Computed values

We ran HSE06 on r2SCAN geometries on an O atom (bonded to 1 In and 2 Ga; 3.62 Å from the defect) at an O vacancy holding two H (charge 0; as two H on metals; the missing O was bonded to 3 Ga; nearest metals Ga at 1.9 Å, Ga at 1.9 Å, Ga at 2.1 Å, Ga at 3.1 Å and Ga at 3.6 Å) in a-InGaO (In:Ga = 1:5) (remark: such values missed their lab check; a learned potential made the glass) and found that its quadrupole coupling C_Q of ¹⁷O is 6.49 MHz.

When the reaction Ir(CH2CHCHCH2)(Cp)* + O* → Ir(CH2CHCHCH2)* + cyclo[CH(O)CHCHCHCH]* on Ir(111) precovered with 7.4 O per nm² (1.61 nm² cell) is calculated with harmonic transition-state theory on optB88-vdW//rev-vdW-DF2 (remark: the same calculation in rev-vdW-DF2 missed its lab check on clean surfaces' barriers; the barrier may be too high, as the path starts above the reactants' lowest state; the path may rise further; only an estimate, as no saddle converged; may be too fast, as any rise to the separated fragments isn't counted), the log10 of the forward rate constant in s⁻¹ (200 °C, per site at unit coverages) is -12.1, the log10 of the forward rate constant in s⁻¹ (300 °C, per site at unit coverages) is -7.8 and the log10 of the forward rate constant in s⁻¹ (400 °C, per site at unit coverages) is -4.8.

When H2* -> 2 H* on Si-terminated Mo5Si3(110) is calculated with optB88-vdW//rev-vdW-DF2 (remark: not checked against measurements), the reaction energy (each species adsorbed separately) is -0.96 eV.

We ran HSE06 on Re on Mg's site in Mg3CdTe4 (P-43m) (an ordered alloy) and found that its emission width at 300 K (electron capture at charge +1) is 0.36 eV.

We ran HSE06 on Pt_i in gallium arsenide (GaAs) (charge +1, spin 1/2, about C1 symmetry, nucleus: Ga with 3 As at 2.40 to 2.57 Å and 1 Pt at 2.43 Å, 3.0 Å from the atom with the most spin) (remark: the isotropic part lacks core polarization) and found that its isotropic ⁶⁹Ga hyperfine coupling a is 45.9 MHz and its axial ⁶⁹Ga hyperfine coupling b (A∥ = a + 2b) is 6.36 MHz.

We ran r2SCAN-D4/SMD//B3LYP-D4 with no outer waters on the aqueous conversion of [Ce(C2H6O7P2)(H2O)6]⁺ (capped square antiprismatic, doublet, ligand bound by 1 alcohol OH and 2 phosphoryl O, protonated at coordinated alcohol O and phosphoryl O ×2) to [Ce(C2H6O7P2)(H2O)5]⁺ (capped trigonal prismatic, doublet, ligand bound by 2 phosphoryl O, protonated at alcohol O and phosphoryl O ×2) (balanced by liquid water; ligand, in any protonation state: 1-hydroxyethane-1,1-diphosphonate) (remark: not checked against measurements; Ce's f orbital was held fixed, which can move it by several kJ/mol) and found that its standard Gibbs energy change at 25 °C is 0.6 kJ/mol.

We ran DD-PBE0 + transition-state theory with r2SCAN prefactors on interstitial H in amorphous In-Sn oxide (In:Sn = 5:1) (mean over samples) (remark: a learned potential made the glass; the activation energy is too high, to judge by measurements on In-Ga-Zn oxides) and found that its log10 of the defect's diffusivity in cm²/s (at 100 °C, Fermi level at the conduction band minimum, with trapping at charge -1) is -19.3, its log10 of the defect's diffusivity in cm²/s (at 200 °C, Fermi level at the conduction band minimum, with trapping at charge -1) is -15.6, its log10 of the defect's diffusivity in cm²/s (at 300 °C, Fermi level at the conduction band minimum, with trapping at charge -1) is -13.2 and its log10 of the defect's diffusivity in cm²/s (at 400 °C, Fermi level at the conduction band minimum, with trapping at charge -1) is -11.4.

We ran r2SCAN ΔSCF on r2SCAN+rVV10 geometries on a Cl atom (in Cl5Si2; bonded to Si; one of 5 alike) of the adsorbed product of the step O-H* + Si2Cl6 → O-Si(SiCl3)Cl2* + HCl (SiCl3 = trichlorosilyl) on hydroxylated wurtzite ZnO(10-10) with 3.0 on-top OH, 3.0 μ-OH and 3.0 H2O per square nanometre (0.75 nm⁻² coverage) (remark: not checked against measurements; the product may have lower forms) and found that its core-level Cl 2p3/2 binding-energy shift (relative to Cl bonded to Si in gaseous Si2Cl6) is -1.47 eV, its initial-state part of the Cl 2p3/2 shift (relative to Cl bonded to Si in gaseous Si2Cl6) is -0.56 eV and its final-state (screening) part of the Cl 2p3/2 shift (relative to Cl bonded to Si in gaseous Si2Cl6) is -0.91 eV.

When a surface N atom (bonded to 2 Si, and to Ta of the adsorbate; 0.2 Å below the adsorbate-free surface's top heavy atom) beside intact adsorbed TaCl5 on bare β-Si3N4(0001) (coverage 0.67 per nm²) is calculated with r2SCAN ΔSCF on r2SCAN+rVV10 geometries (remark: its lab check passed, but had no case like this; the surface is metastable, as it has a lower form; partly dissociated, with a bond stretched by over 18%; less sure, as electrons probably drifted into a level that the hole pulls down), the core-level N 1s binding energy (from the vacuum level of the adsorbate-free surface, calibrated to one measured line) is 403.51 eV, the core-level N 1s binding-energy shift (relative to the substrate's own line) is 0.87 eV and the final-state (screening) part of the N 1s shift (relative to the substrate's own line) is -0.55 eV.

When the reaction O-SiMe2(OMe)* + H2O → O-SiMe2(OH)* + MeOH (co-reactant's ligand exchange; following O-H* + SiMe2(OMe)2 → O-SiMe2(OMe)* + MeOH; the grafted Si is bonded to one O of the surface) on hydroxylated α-cristobalite SiO2(101) (single silanols, 4.9 OH/nm²) (cell area 1.63 nm²) is calculated with HSE06-D3(BJ)//r2SCAN+rVV10 with a CCSD(T) cluster correction (remark: not checked against measurements), the adsorption energy before reaction (negative if bound) is -0.77 eV, the reaction energy (from the separated reactants to the separated products) is 0.04 eV, the reaction energy (from the separated reactants to the adsorbed products, before desorption) is -0.77 eV and the desorption energy of the gaseous product is 0.81 eV.

When AlH(CH3)2 adsorbed on Al-terminated γ-TiAl(110) precovered with 17.5 Al per nm² (supercell area of 1.37 nm²) is calculated with RPBE//rev-vdW-DF2 (remark: the same calculation in rev-vdW-DF2 missed its lab check on clean surfaces; an adsorbed state may be short-lived), the adsorption energy (negative if bound) is -0.85 eV and the change in adsorption energy from the clean surface (positive if weaker) is 0.00 eV.

When a hydroxyl's O at interstitial H (charge +1) in a-In–Ga–Zn–O with cation ratio In:Ga:Zn = 2:1:3 is calculated with r2SCAN with a full core hole (remark: such values missed their lab check; a learned potential made the glass; some sites include a lasting rearrangement of the glass), the onset of the O K-edge absorption (where the cross-section reaches 0.25 Mb, with 1 eV broadening, calibrated to ZnO's measured peak, mean over the 5 sites where it's bonded to 1 In, 1 Ga and 1 Zn) is 533.56 eV, the onset of the O K-edge absorption (where the cross-section reaches 0.25 Mb, with 1 eV broadening, calibrated to ZnO's measured peak, mean over the 5 sites where it's bonded to 1 In and 2 Zn) is 533.38 eV, the onset of the O K-edge absorption (where the cross-section reaches 0.25 Mb, with 1 eV broadening, calibrated to ZnO's measured peak, mean over the 5 sites where it's bonded to 3 Zn) is 533.80 eV, the centroid of the O K-edge absorption (over 528 to 548 eV, with 1 eV broadening, calibrated to ZnO's measured peak, mean over 29 sites) is 539.36 eV, the centroid of the O K-edge absorption (over 528 to 548 eV, with 1 eV broadening, calibrated to ZnO's measured peak, lowest of 29 sites) is 538.88 eV and the centroid of the O K-edge absorption (over 528 to 548 eV, with 1 eV broadening, calibrated to ZnO's measured peak, highest of 29 sites) is 539.85 eV.

When an ordered monolayer of the aminosilane C14H16F17NSi (O-H* + R-SiMe2(NMe2) → O-SiMe2R* + HNMe2, R = 1H,1H,2H,2H-perfluorodecyl) on Si(111), with one OH on each top Si atom (areal density 2.23 nm⁻², 2-molecule supercell) is calculated with optB88-vdW on rev-vdW-DF2 geometries (remark: this kind of calculation missed its lab check; such changes were mostly too negative), the change in work function on coating (the step in the vacuum level, with no band bending) is 0.49 eV.

We ran PBEsol on amorphous Ru65Ti35 (melt-quenched) (remark: one sample is partly crystalline; a learned potential made the glass) and found that its density of states at the Fermi level is 0.90 states/(eV atom).

We ran r2SCAN with a full core hole on an O atom (neighbours Zn at 1.95 Å (which has 4 O), Zn at 2.01 Å (4 O), Zn at 2.01 Å (4 O), In at 2.19 Å (5 O)) in amorphous In-Zn oxide (In:Zn = 1:5) (defect-free, quenched sample 2, 1 eV broadening, energy scale calibrated to ZnO's measured peak) (remark: such values missed their lab check; a learned potential made the glass) and found that its onset of the O K-edge absorption (where the cross-section reaches 0.25 Mb) is 531.85 eV, its centroid of the O K-edge absorption (over 528 to 548 eV) is 538.67 eV, its peak energy of the O K-edge absorption (1st of 4 peaks) is 534.2 eV, its peak energy of the O K-edge absorption (2nd of 4 peaks) is 536.3 eV, its peak energy of the O K-edge absorption (3rd of 4 peaks) is 541.0 eV and its peak energy of the O K-edge absorption (4th of 4 peaks) is 545.6 eV.

We ran DD-RSH-CAM on S_As in Al8SbAs7 (F-43m, no. 216) (ordered alloy, 24g site, 4 Al neighbours at a mean 2.47 Å) and found that its distance from the S atom to its nearest neighbour, Al (charge +1) is 2.45 Å and its displacement of the S atom from the lattice site (charge +1) is 0.01 Å.

We ran r2SCAN-D4/SMD//B3LYP-D4 on the aqueous cleavage of the Ge-O bond of GeH(SiH3)2-OH (a cluster model of SiGe) by F⁻ (3 further explicit waters, etchant at 1 mol/L, associative path) (remark: this method missed its lab check; the change with temperature is unreliable; rough, as its top isn't a saddle) and found that its log10 of the Eyring rate per bond in s⁻¹ (80 °C, 1 mol/L of etchant) is -0.9.

We ran ωB97M-V with measured sublimation enthalpies on the reaction NiCp(NO)(g) + 3/2 chd(g) → Ni(s) + 3/2 C6H6(g) + CpH(g) + 1/2 N2(g) + H2O(g) (chd: 1,3-cyclohexadiene) (remark: this method missed its lab check) and found that its reaction enthalpy at 298 K is -4.36 eV.

We ran HSE06 on r2SCAN geometries on a Zn atom (with a share of the trapped electrons; neighbours O at 2.00, 2.08 and 2.24 Å; nearest metal Zn at 2.44 Å; 1.53 Å from the defect) at an O vacancy (charge 0; the missing O was bonded to 3 Zn; nearest metals Zn at 1.5 Å, Zn at 1.7 Å, Zn at 1.7 Å, Zn at 2.9 Å and Zn at 3.2 Å) in amorphous In-Zn oxide (In:Zn = 1:2) (remark: such values missed their lab check; a learned potential made the glass; the sign means little, as η is near 1) and found that its quadrupole coupling C_Q of ⁶⁷Zn is -22.5 MHz and its field-gradient asymmetry η is 0.93.

When gaseous InCl2(dmae) (name: dichloro(2-dimethylaminoethoxo)indium) is calculated with G0W0@ωB97X-D3(BJ)//ωB97X-D3(BJ) (remark: not checked against measurements), the binding energy of occupied level 8 (counted from the highest, with levels of like energy grouped) is 13.3 eV, the binding energy of occupied level 9 (counted from the highest, with levels of like energy grouped) is 13.7 eV, the binding energy of occupied level 10 (counted from the highest, with levels of like energy grouped) is 13.9 eV, the binding energy of occupied level 11 (counted from the highest, with levels of like energy grouped) is 14.5 eV, the binding energy of occupied level 12 (counted from the highest, with levels of like energy grouped) is 14.8 eV and the binding energy of occupied level 13 (counted from the highest, with levels of like energy grouped) is 15.2 eV.

We ran r2SCAN on a Zn atom (bonded to 4 O; 3.50 Å from the defect) at interstitial H (charge -1; as a hydroxyl; nearest metals Ga at 2.4 Å, Ga at 2.5 Å, Zn at 2.8 Å, Ga at 2.8 Å and Zn at 3.3 Å) in a-GaZnO (Ga:Zn = 1:2) (remark: such values missed their lab check; a learned potential made the glass; it may ionize in a larger cell; metals trap two of the electrons, and in HSE06 such forms are almost never as stable as charge +1; includes a lasting rearrangement of the glass) and found that its quadrupole coupling C_Q of ⁶⁷Zn is 37.8 MHz and its field-gradient asymmetry η is 0.31.

We ran r2SCAN+rVV10//rev-vdW-DF2 on the sublimation In2(C8H15N2)2(Et)4(s) → In2(C8H15N2)2(Et)4(g) (C8H15N2 has SMILES CCC(C)N=C1CCC[N-]1) (molecular solid in P21/c, primitive cell of 2 formula units, assumed to pack like the corresponding aluminum compound) (remark: the same calculation in rev-vdW-DF2 missed its lab check on differences between like compounds; the real compound may be bridged, and far less volatile) and found that its static sublimation energy (no vibrations) is 172.2 kJ/mol and its sublimation enthalpy at 298 K (estimated as the static energy minus 2RT) is 167.3 kJ/mol.

We ran HSE06 on r2SCAN+rVV10 geometries on perovskite BaTiO3 with 1 Bi and 1 K for Ba per 8 formula units (lowest-energy configuration in the search, zero-stress geometry, symmetry Cm) (remark: not checked against measurements; functionals give different space groups) and found that its calculated band gap is 3.35 eV.

When H interstitial in an amorphous In-Ge mixed oxide (In:Ge = 5:1 by moles of metal) is calculated with DD-PBE0 (remark: a learned potential made the glass; leaves out levels buried in the valence band), the standard deviation over sites of the filled Kohn-Sham level of H (charge -1) is 0.18 eV.

We ran r2SCAN on P segregated at the Σ9 (114)[1-10] symmetric tilt grain boundary in fcc Cu (in the boundary plane on an Cu site, 1 solute per 1.08 nm²) (remark: this method missed its lab check) and found that its segregation energy from a substitutional site in bulk Cu (negative if bound) is -0.22 eV.

We ran optB88-vdW//rev-vdW-DF2 on TaF5(ads) → TaF4(ads) + F(ads) on Al3Ta(110) (Al termination, Ta precoverage 17.9 nm⁻²) (supercell area of 1.4 nm²) (remark: the same calculation in rev-vdW-DF2 missed its lab check on clean surfaces' barriers) and found that its energy of the transition state relative to the gas-phase reactant is -4.40 eV and its energy of the transition state less that on the clean surface, both relative to the gas is -2.17 eV.

When N on O's site next to interstitial H in cubic Y2O3 (Ia-3) (charge +1, spin 1/2, about C1 symmetry) is calculated with PBEsol on HSE06 geometries (remark: this charge is never the stable one), the net spin on all the H atoms is 0.04 electrons, the net spin on all the N atoms is 0.58 electrons, the net spin on all the O atoms is 0.36 electrons and the net spin on all the Y atoms is 0.02 electrons.

When an F atom (in F5W; bonded to W; one of 5 alike) of the adsorbed product of the step Si-H* + WF6 → Si-WF5* + HF on Si0.5Ge0.5(100)-(2×1), with one H on each dimer atom (coverage 0.82 per nm²) is calculated with r2SCAN ΔSCF on r2SCAN+rVV10 geometries (remark: not checked against measurements; one random arrangement of the alloy; the product may have lower forms; less sure, as electrons probably drifted into a level that the hole pulls down), the core-level F 1s binding-energy shift (relative to F bonded to W in gaseous WF6) is -3.69 eV and the final-state (screening) part of the F 1s shift (relative to F bonded to W in gaseous WF6) is -2.45 eV.

When Sb on Ir's site in IrSi (Pnma) (rich limits set by the pure elements or spontaneous vacancies, ignoring other compounds) is calculated with RPBE on r2SCAN geometries (remark: not checked against measurements), the solution energy (Ir-rich, Sb from bulk Sb) is 2.92 eV and the solution energy (Si-rich, Sb from bulk Sb) is 1.59 eV.

We ran rev-vdW-DF2 on SiH2Cl/iPr-dad-covered CoSi2(111) (Si-terminated, 0.7 iPr-dad/nm²) (1.49 nm² cell, iPr-dad: 1,4-diisopropyl-1,4-diazabutadiene) and found that its net Bader charge on the adsorbate is -0.12 e, its work function change on adsorption is 0.30 eV and its highest harmonic wavenumber of the adsorbate is 2074 cm-1.

We ran rev-vdW-DF2 on an ordered monolayer of the thiol C11H22S (R-SH → RS* + H*, R = undec-10-enyl, H* on a surface anion) on clean AlN(10-10) surface (areal density 3.24 nm⁻², 1-molecule supercell) (remark: not checked against measurements) and found that its reaction energy per molecule (from the uncoated surface and the gas, negative if favourable) is -3.83 eV and its reaction energy per area (from the uncoated surface and the gas, negative if favourable) is -12.4 eV/nm².

When a (111)-oriented SrTiO3/BaZrO3 perovskite superlattice (alternating blocks of 2 and 2 cation layers, unstressed cell, SG P1) is calculated with r2SCAN+rVV10 (remark: not checked against measurements), the mean bond length of Zr is 2.080 Å, the shortest bond of Zr is 2.063 Å, the effective coordination number of Zr is 6, the largest displacement of Zr from its ideal site is 0.09 Å and the largest displacement of O from its ideal site is 0.21 Å.